DFT results

With optB88-vdW, we obtain for Na$_3$BP$_2$ [No. 14] a calculated max. energy gap near E$_F$ of 1.827 eV and a calculated energy gap between occupied and unoccupied states of 1.827 eV. Calculations on neutral V$_{\mathrm{O}}$ in NaInOS [No. 25] (32-atom cell) with DFT (PBE) yield a calculated max. energy gap near E$_F$ of 0.631 eV and a calculated energy gap between occupied and unoccupied states of 0.631 eV.